First-principles data

PBEsol run on magnesium scandium germanide (Mg2ScGe) (space group P4/mmm, No. 123), neutral Sc vacancy defect (Vac_Sc), 32-atom supercell, elemental reference states finished: E_f = 1.51 eV
BEEF-vdW run on Mg-Sc-Au-Zn compound Mg2Sc2Au3Zn (space group P-4m2, No. 115), neutral Au vacancy defect (Vac_Au) (site 3 of 3), 32-atom supercell, elemental reference states (remark: doubtful: it includes the strain energy of another functional's geometry) finished: E_f = 1.96 eV
HSE06 run on Ge2Si (space group Cm, No. 8), neutral Ge vacancy defect (Vac_Ge) (site 1 of 8), 72-atom cell, Ge-rich growth conditions (remark: doubtful: it includes the strain energy of another functional's geometry) finished: E_f = 3.49 eV
r2SCAN run on Al6As3P2Sb (space group Pmm2, No. 25), neutral As-on-Al antisite defect (As_Al) (site 4 of 6), 24-atom supercell, elemental reference states finished: E_f = 2.76 eV
PBEsol run on PtS3SeSn (space group C2/m, No. 12), neutral S-on-Se antisite defect (S_Se), 48-atom supercell, elemental reference states finished: E_f = -0.06 eV
PBEsol run on iron cobalt silicide (Fe3Co4Si) (space group I4/mmm, No. 139), neutral Fe vacancy defect (Vac_Fe) (8-fold site), 32-atom supercell, elemental reference states finished: E_f = 1.20 eV
r2SCAN run on La-Rh-Ag-Bi compound La2RhAgBi4 (space group P-4m2, No. 115), neutral Bi vacancy defect (Vac_Bi) (site 1 of 3), 32-atom supercell, elemental reference states (remark: doubtful: the cell's symmetry or starting geometry may have kept it from a lower structure) finished: E_f = 1.09 eV
r2SCAN run on Pd-Cu-Sn compound Pd2CuSn (space group P4/mmm, No. 123), neutral Cu-on-Sn antisite defect (Cu_Sn), 32-atom supercell, elemental reference states finished: E_f = 0.47 eV
r²SCAN+rVV10 run on YMn4Al8 (space group I4/mmm), neutral Mn vacancy, 26-atom cell, from the pure elements finished: E_f = 1.72 eV
SG4 run on Mo-Cu-Al compound Mo3Cu4Al4 (space group Cm, No. 8), neutral Al vacancy defect (Vac_Al) (site 1 of 4), 33-atom supercell, elemental reference states (remark: doubtful: it includes the strain energy of another functional's geometry) finished: E_f = 2.66 eV
LDA run on AlAsGa3Sb3 (space group P1, No. 1), neutral Al vacancy defect (Vac_Al), 32-atom supercell, elemental reference states (remark: doubtful: it includes the strain energy of another functional's geometry) finished: E_f = 2.49 eV
MACE-MPA-0 (machine-learned potential) run on Y3CoAl3Si2 (space group P31m), neutral Co-on-Si antisite, 27-atom cell, from the pure elements finished: E_f = 1.27 eV
HSE06 run on La-Y-Al compound La14YAl (space group P4/mmm, No. 123), neutral La vacancy defect (Vac_La) (site 3 of 5), 32-atom supercell, elemental reference states (remark: doubtful: it includes the strain energy of another functional's geometry) finished: E_f = 1.33 eV
LDA run on In5AlP2As4 (space group P3m1), neutral P vacancy (next to 4 In), 48-atom cell, from the pure elements (remark: doubtful: it includes the strain energy of another functional's geometry) finished: E_f = 2.53 eV
MACE-MPA-0 (machine-learned potential) run on CaFe4Al8 (space group C2/m), neutral Al vacancy (14-fold site), 26-atom cell, from the pure elements finished: E_f = 1.99 eV
rVV10 run on Ti-Rh-Al compound TiRhAl5 (space group P4/mmm, No. 123), neutral Rh vacancy defect (Vac_Rh), 28-atom supercell, elemental reference states (remark: doubtful: it includes the strain energy of another functional's geometry) finished: E_f = 2.67 eV
PBEsol run on Sc2TeS (space group P63/mmc), neutral S vacancy, 32-atom cell, from the pure elements finished: E_f = 4.99 eV
r2SCAN run on sodium actinium yttrium sulfide (Na2AcYS4) (space group P2/m, No. 10), neutral S vacancy defect (Vac_S) (next to 1 Ac, 3 Na and 2 Y), 32-atom supercell, elemental reference states finished: E_f = 5.18 eV
MACE-MPA-0 (machine-learned potential) run on cerium ruthenium phosphide (CeRu4P12) (space group Im-3, No. 204), neutral P-on-Ru antisite defect (P_Ru), 34-atom supercell, elemental reference states finished: E_f = 3.25 eV
r2SCAN run on Ge3PS4Y8 (space group R-3m, No. 166), neutral S vacancy defect (Vac_S) (site 1 of 2), 32-atom supercell, elemental reference states finished: E_f = 5.18 eV
rVV10 run on TaNb2WS8 (space group P-6m2), neutral Ta vacancy, 48-atom cell, from the pure elements finished: E_f = 4.97 eV
HSE06 run on As2BiLa4Te (space group P2/m, No. 10), neutral As vacancy defect (Vac_As) (site 1 of 2), 32-atom supercell, elemental reference states (remark: doubtful: it includes the strain energy of another functional's geometry) finished: E_f = 4.36 eV
TM run on Ti3VC2N2 (space group Cm), neutral N vacancy (next to 5 Ti and 1 V), 32-atom cell, from the pure elements (remark: doubtful: it includes the strain energy of another functional's geometry) finished: E_f = 2.42 eV
r2SCAN run on Ti4NiAl7 (space group Immm), neutral B interstitial, 36-atom cell, from the pure elements finished: E_f = 0.46 eV
r2SCAN run on Mg2SSe4Zn3 (space group R3m, No. 160), neutral Mg vacancy defect (Vac_Mg) (site 2 of 2), 40-atom supercell, elemental reference states finished: E_f = 5.24 eV
WC run on BaSrCu2S2F2 (space group P4mm), neutral S vacancy (site 2 of 2), 32-atom cell, from the pure elements (remark: doubtful: it includes the strain energy of another functional's geometry) finished: E_f = 3.84 eV
SCAN run on AlC2N2Nb3 (space group P3m1, No. 156), neutral C vacancy defect (Vac_C) (site 1 of 2), 32-atom supercell, elemental reference states (remark: doubtful: it includes the strain energy of another functional's geometry) finished: E_f = 0.35 eV
r²SCAN+SOC run on RbPd2F5 (space group Imma), neutral Pd vacancy (4-fold site), 32-atom cell, from the pure elements (remark: doubtful: it includes the strain energy of another functional's geometry) finished: E_f = -0.27 eV
r2SCAN run on Nb3Co8Al (space group P3m1), neutral Nb vacancy (next to 1 Al, 12 Co and 3 Nb), 36-atom cell, from the pure elements finished: E_f = 2.38 eV
BEEF-vdW run on Pd-Au-Ag-Sn compound Pd2AuAgSn4 (space group P-3m1, No. 164), neutral Au vacancy defect (Vac_Au), 32-atom supercell, elemental reference states (remark: doubtful: it includes the strain energy of another functional's geometry) finished: E_f = 0.59 eV
PBEsol run on Ga5AlN4P2 (space group P3), neutral P vacancy (next to 1 Al and 3 Ga), 36-atom cell, from the pure elements finished: E_f = 2.34 eV
LDA run on CGeSi (space group P1, No. 1), neutral Si-on-C antisite defect (Si_C) (site 4 of 4), 48-atom supercell, elemental reference states (remark: doubtful: it includes the strain energy of another functional's geometry) finished: E_f = -1.34 eV